| crystal | space group | functional | remark | highest optical phonon frequency at Γ [cm^-1] |
|---|---|---|---|---|
| MgLaAuGe2 | I-4m2 | HSE03 | without LO-TO splitting | 274 |
| MgAu2SnTe4 | I-4 | r²SCAN | without LO-TO splitting | 244 |